First-principles data

1. In5Sn3 (P4/mmm), Ag substituting for In (site 1 of 3), 1 in 20: GAM (remark: doubtful) density of states within about 0.4 eV of the Fermi level 0.471 states/eV per atom